{"formula": "As-site vacancy near the interface of Al₂O₃ atop As-terminated In₀.₅Ga₀.₅As(001)", "case": "1.1 Å into the In0.5Ga0.5As from interface 1, the upper As-terminated (001) face of In0.5Ga0.5As against Al2O3, at a site bonded to 1 Al + 1 Ga + 1 In", "xc": "HSE06 hybrid DFT", "remark": "one site in one model; not converged with the cell's size; this method missed its lab check", "E(+3/+1) − E_V, with E_V of In₀.₅Ga₀.₅As [eV]": 0.17, "trap level (+3/+1) below E_C of In₀.₅Ga₀.₅As [eV]": 0.35, "(+3/+1) charge transition level above the a-Al₂O₃ VBM [eV]": 4.24, "(+3/+1) charge transition level below the CBM of amorphous Al₂O₃ [eV]": 1.20}
{"formula": "bare C54-TiSi2(001)", "case": "N atom (bonded to 2 C and Ta) of intact adsorbed Ta(NtBu)(NEt2)3, coverage 0.64 per nm²", "xc": "r2SCAN ΔSCF on r2SCAN+rVV10 geometries", "remark": "not checked against measurements; the thin slab distorts; the surface is metastable, as it has a lower form; partly dissociated, with a bond stretched by over 18%; at best metastable, as a reacted form is lower; a bond of the surface opens", "initial-state part of the N 1s shift (relative to N bonded to 2 C and Ta in gaseous Ta(NtBu)(NEt2)3, after adding the adsorbate-free surface's work function) [eV]": 0.88}
{"formula": "GaN", "sg": "P6₃mc", "case": "PKA on the N sublattice, wurtzite structure, bonded to 4 Ga, 192-atom cell at 0 K, kicked along [0.19 0.81 -1 0.17], 14° from pointing at a bonded neighbour, on a line that passes 0.5 Å from the Ga atom 1.9 Å ahead", "xc": "r2SCAN molecular dynamics", "max. PKA displacement (E_PKA = 11.9 eV) [Å]": 1.13, "max. PKA displacement (E_PKA = 14.3 eV) [Å]": 1.20, "max. PKA displacement (E_PKA = 17.2 eV) [Å]": 1.56, "max. PKA displacement (E_PKA = 18.8 eV) [Å]": 1.88, "max. PKA displacement (E_PKA = 20.6 eV) [Å]": 3.20}
{"formula": "amorphous In-Ga-Zn oxide (In:Ga:Zn = 5:1:6)", "case": "O atom (bonded to 1 In and 2 Ga; 3.71 Å from the defect) at interstitial H (charge +1; as a hydroxyl; nearest metals Zn at 2.4 Å, Zn at 2.4 Å, In at 2.6 Å, Ga at 2.7 Å and In at 2.9 Å)", "xc": "HSE06 on r2SCAN geometries", "remark": "such values missed their lab check; a learned potential made the glass", "C_Q (e²qQ/h) of ¹⁷O [MHz]": 4.62}
{"formula": "Ni(Me-amd)2 adsorbed on Ni/Si-terminated NiSi(111) precovered with 3.9 CH3 per nm²", "case": "1.54 nm² cell, Me-amd: N,N'-dimethylacetamidinate", "xc": "rev-vdW-DF2", "remark": "the layer rearranges into a higher form than its reference, and a lower one may exist", "sum of net atomic Bader charges over the adsorbate [e]": -1.35, "ΔWF on adsorption [eV]": -1.08, "highest adsorbate normal-mode frequency (harmonic approximation) [1/cm]": 3071}
{"formula": "Mo₂C", "sg": "Pbcn", "case": "ζ-Fe2N-type structure, axes a < c < b, in tension along [010], other stresses relaxed", "xc": "r2SCAN meta-GGA", "lateral strain in the [100] direction at 1% elongation [%]": -0.4, "lateral strain in the [100] direction at 2.5% elongation [%]": -0.9, "lateral strain in the [100] direction at 5% elongation [%]": -1.8, "lateral strain in the [100] direction at 7.5% elongation [%]": -2.5, "lateral strain in the [100] direction at 10% elongation [%]": -3.2}
{"formula": "oxidation of the Si–Ge bond in the SiGe cluster model Si(GeH₃)₃-GeH₃ by H₂SO₅ in aqueous solution", "case": "3 further explicit waters, etchant at 1 mol/L, its parts already together, one-step oxidation", "xc": "LC-ωPBE-D3(BJ)/SMD//B3LYP-D4", "remark": "this method missed its lab check; ωB97M-V's barriers for Ge and SiGe are far above those from measured etch rates", "overall free-energy barrier ΔG‡ (25 °C, largest climb from the reactants or any earlier minimum) [kJ mol⁻¹]": 160.4, "log10 of the Eyring rate constant per bond (s⁻¹) at 25 °C and 1 M preassociated etchant": -15.3}
{"formula": "α-cristobalite SiO2(101) with 4.9 single silanols per nm²", "case": "band of the Si-O stretch of O bonded to Si and Zn (one mode per cell) at the reacting site after the step O-SiMe3* + ZnEt2 → O-ZnEt* + SiMe3Et (earlier: SiMe3(NMe2) binds at O-H and loses NMe2 as HNMe2), 1.6 nm² cell", "xc": "r2SCAN+rVV10", "remark": "such values missed their lab check in r2SCAN+rVV10; the product may have lower forms", "harmonic frequency [1/cm]": 1093, "harmonic wavenumber after deuteration (H → D) [1/cm]": 1096}
{"formula": "W-site Ag in amorphous Ni₅₅W₄₅", "case": "mean over sites", "xc": "PBEsol on r2SCAN geometries", "remark": "the same calculation in r2SCAN missed its lab check; a learned potential made the glass; only 1 site gave a value; sites were chosen for an easy hop of the host's atom", "ΔE_a vs W self-diffusion, vacancy hop (barrier difference − binding) [eV]": -0.88}
{"formula": "antipolar o-Hf₀.₅Zr₀.₅O₂ (Pbca) with 6.25% Lu cation substitution compensated by 1.56% vacancies on the O sublattice", "case": "clamped to the polar phase's (111) plane at +2% biaxial strain, in its own lowest orientation, one quasi-random Hf15Zr15Lu2O63 cell", "xc": "HSE06 on r2SCAN+rVV10 geometries", "remark": "not checked against measurements", "highest occupied level relative to that of the polar Pca2_1 film, aligned at the anions [eV]": -0.07, "conduction band minimum relative to that of the polar Pca21 film (aligned at the anions) [eV]": 0.12}
{"formula": "cubic Y₂O₃", "case": "H–Ge complex (Hᵢ–Ge(Y)), charge -1, spin 1/2, on the Y site with 6 O at a mean 2.28 Å, about C1 symmetry, nucleus: O with 3 Y at 2.19 to 2.21 Å, 3.01 Å from the atom with the most spin", "xc": "r2SCAN on HSE06 geometries", "remark": "this charge is never the stable one; in a test radical the isotropic part was over 25% off the all-electron value", "isotropic hyperfine parameter a for ¹⁷O [MHz]": -8.48, "A_dip(¹⁷O) (A∥ = A_iso + 2A_dip) [MHz]": -2.64}
{"formula": "fluorinated m-HfO₂(-111) with 18.3 F/nm²", "case": "top Hf atom (originally bonded to 6 F; already out on the surface, 6.3 Å from its lattice site) carrying 4 OCH3 (the surface has 4 F fewer), in a rebuilt form of the surface, 1.31 nm² cell", "xc": "r2SCAN+rVV10", "remark": "includes a rearrangement of the surface; the surface has many rebuilt forms, and lower ones may exist; the surface is metastable, as it has a lower form", "atomic charge of Hf from Bader analysis [e]": 2.73, "Q_Bader(ligands, total) [e]": -2.44, "Hf atom outward displacement [Å]": -1.28, "shortest bond distance from the Hf atom to the surface [Å]": 2.23, "CN of Hf to the surface (remaining bonds, excluding ligands)": 1}
{"formula": "hydroxylated monoclinic HfO₂(-111) with 2.3 terminal and 2.3 bridging OH/nm²", "case": "reaction O-H* + O-Sn(NMe2)3* → (O)2Sn(NMe2)2* + HNMe2 (later ligand exchange; following O-H* + Sn(NMe2)4 → O-Sn(NMe2)3* + HNMe2; the grafted Sn is bonded to two O of the surface), 1.31 nm² cell", "xc": "HSE06-D3(BJ)//r2SCAN+rVV10", "remark": "r2SCAN+rVV10 missed its lab check on barriers", "energy barrier [eV]": 1.27, "ΔE‡_rev (adsorbed products) [eV]": 0.47}
{"formula": "amorphous In-Ga-Zn oxide (In:Ga:Zn = 2:1:1)", "case": "O atom (bonded to 3 In and 1 Zn; to 3 In without the defect; 3.55 Å from the defect) at interstitial H (charge -1; as a hydroxyl; nearest metals In at 2.4 Å, Ga at 2.5 Å, In at 2.8 Å, In at 2.8 Å and In at 3.2 Å)", "xc": "HSE06 on r2SCAN geometries", "remark": "such values missed their lab check; a learned potential made the glass; it may ionize in a larger cell; metals trap two of the electrons, and in HSE06 such forms are almost never as stable as charge +1; includes a lasting rearrangement of the glass", "C_Q (e²qQ/h) of ¹⁷O [MHz]": 4.04}
{"formula": "H-capped (001) face of silicon with 2×1 periodicity", "case": "band of the Si-H stretch of SiH bonded to three Si (one mode per cell) at the reacting site before the step H* + H* → H2(g) (at neighbouring atoms of two dimers in one row (Si-H and Sn-H)), 2.4 nm² cell", "xc": "DFT (PBEsol)", "remark": "not checked against measurements; rough, from few k-points", "IR intensity per cell summed over both in-plane directions [km/mol]": 22}
{"formula": "HfO₂:C in the monoclinic P21/c phase, C on 1.56% of the anion sublattice, compensating V_O on 1.56% of sites", "case": "stress-free, Hf32CO62 cell", "xc": "r2SCAN+rVV10", "remark": "not checked against measurements", "total energy difference with respect to the polar Pca2_1 polymorph [meV per formula unit]": -56.6}
{"formula": "transition state of the gas-phase ligand metathesis of RuHF₄ with AlH₃ yielding RuH₂F₃ and AlH₂F", "case": "quartet path", "xc": "ωB97X-V", "abs(ν_imag) [1/cm]": 174, "Ru–Al bond length (additional bond between the reactants) [Å]": 3.06, "Ru-Al Mayer bond order (extra bond between the reactants)": 0.16, "sum of Hirshfeld charges on the atoms of the first reactant [e]": -0.06, "net unpaired spin population on the atoms from the first reactant": 2.80}
{"formula": "interstitial O near the interface of Al2O3 on Ge(001)", "case": "0.1 Å into the amorphous Al2O3 from interface 2, the lower (001) face of Ge against Al2O3, bonded to 1 Al + 2 Ge at charge 0, bonded to 2 Ge at charge -2", "xc": "TASK", "remark": "one site in one model; a metastable level in HSE06; includes a wider rearrangement of the stack; its rebonding leaves an atom further out short of a bond; the defect moves or rebonds away from this site; not converged with the cell's size; the same calculation in HSE06 missed its lab check", "energy of the -1/-2 charge transition level above the valence-band maximum of germanium [eV]": 0.42}
{"formula": "OH-covered β-Ga₂O₃(010) (terminal hydroxyl density 5.8 nm⁻², bridging hydroxyl density 5.8 nm⁻²)", "case": "Ti atom (in C6H18N3Ti; bonded to 3 N, and to 3 O of the surface) of the adsorbed product of the step O-H* + Ti(NMe2)4 → O-Ti(NMe2)3* + HNMe2, coverage 0.73 per nm²", "xc": "PBEsol ΔSCF on r2SCAN+rVV10 geometries", "remark": "its lab check passed, but had no case like this; its calibration, in a metal, may not carry over; the product may have lower forms; less sure for a transition metal in a compound", "Ti 2p3/2 binding energy (referenced to the vacuum level of the adsorbate-free surface, calibrated to one measured line) [eV]": 461.25}
{"formula": "Al₂Sc", "sg": "Fd-3m", "case": "freestanding 1.96 nm thick membrane with (111) surface orientation, made, 17 atomic layers, both faces Al-terminated and cut 1.64 Å above the next Sc layer, 300 K, current along [10-1]", "xc": "RPBE on rescaled r2SCAN geometries", "remark": "not checked against measurements", "ballistic electrical conductance per unit width with a rigid -0.2 eV shift of the Fermi level [G₀/nm]": 13.6, "ballistic electrical conductance per unit width with a rigid -0.1 eV shift of the Fermi level [G₀/nm]": 12.3, "ballistic electrical conductance per unit width with a rigid +0.1 eV shift of the Fermi level [G₀/nm]": 9.23, "ballistic electrical conductance per unit width with a rigid +0.2 eV shift of the Fermi level [G₀/nm]": 8.67}
{"formula": "vacant Si site on the (10-11) surface of R-3m-phase CaSi₂ with mixed Ca/Si termination", "case": "ideal cut, lowest-energy termination", "xc": "DFT (PBEsol)", "remark": "the same calculation in r2SCAN missed its lab check on pure metals' adatoms; a lower path may exist; may depend on the cell's size; may not be converged with the cell's size; this ideal face wouldn't be stable in equilibrium", "migration energy perpendicular to [010] [eV]": 2.87, "E_f + E_m, diffusion ⊥ [010], stoichiometric, 300 °C [eV]": 3.26}
{"formula": "one extra Sc atom in carbon-doped silicon oxide (SiCOH) with a 1:3 methyl-to-Si ratio", "case": "charge +1, Fermi level at mid-gap, mean over cells' lowest sites", "xc": "DD-PBE0 on r2SCAN geometries", "remark": "not checked against measurements; the glass is a bond-switching model", "dissolution energy with respect to a free Sc atom [eV]": -4.12}
{"formula": "an N dangling bond (backed by three Ga) with added Cl near the interface of Si3N4 on the polar faces of Al0.25Ga0.75N", "case": "1.0 Å into the Al0.25Ga0.75N from interface 2, the N face, (000-1), of Al0.25Ga0.75N against Si3N4", "xc": "r2SCAN meta-GGA", "remark": "one site in one model; a metastable level in HSE06; a lower structure may be missing; the passivant doesn't stay bonded at the defect; the defect moves or rebonds away from this site; the same calculation in HSE06 missed its lab check", "E(-1/-2) − E_V, with E_V of Al₀.₂₅Ga₀.₇₅N [eV]": 1.20}
{"formula": "clean Si₀.₅Ge₀.₅(100)-p(2×2) with buckled dimers", "case": "N atom (in C6H18N3Sn; bonded to 2 C and Sn, and to Si of the surface) of reacted Sn(NMe2)4 (split into C6H18N3Sn (on Ge and Si) and C2H6N (on Si)), coverage 0.82 per nm²", "xc": "HSE06 ΔSCF on r2SCAN+rVV10 geometries", "remark": "its lab check passed, but had no case like this; one random arrangement of the alloy; other products may be lower", "N 1s binding energy (referenced to the vacuum level of the adsorbate-free surface, calibrated to one measured line) [eV]": 404.29}